Computed values

formula; space group; system; theory; remark; result
S₄Ta₃; P6₃/m; -; r2SCAN; -; "shear modulus G 57 GPa; Young's modulus E 143 GPa"
NSiTi₃; Cmcm; Beᵢ center; r2SCAN; -; "binding energy of an extra beryllium atom to the host lattice -3.07 eV; change in cell volume induced by one extra beryllium atom 9.2 Å³; change in total cell magnetisation on addition of one beryllium atom 0.00 Bohr magnetons"
Br₃FSi; Pnma; -; r2SCAN; -; calculated band gap 5.10 eV
Ge₄MnO₁₂Tm₂; Cmme; -; r2SCAN+U; "4f moments left out; the magnetic order is undecided"; net spin moment 0.00 Bohr magnetons per atom